BaSrZnO₂Br₂ in No. 8
functional: r2SCAN
calculated energy gap: 4.28 eV

Na₂Ba₂BiSb in No. 115
functional: PBE0
calculated Eg^dir: 2.107 eV
arithmetic mean of the Voigt and Reuss shear moduli: 9.66 GPa
Young's modulus (Voigt–Reuss–Hill average): 25.33 GPa
second-order elastic constant C11: 34.51 GPa
second-order elastic constant C12: 18.98 GPa
second-order elastic constant C13: 13.40 GPa

HfRuCuSi2 in I-4m2
functional: MACE-MPA-0 (machine-learned potential)
formation energy from the elements: -0.56 eV atom⁻¹

Na4BaSb2 in R-3m
functional: WC
hole effective mass (harmonic mean over directions): 0.502 m₀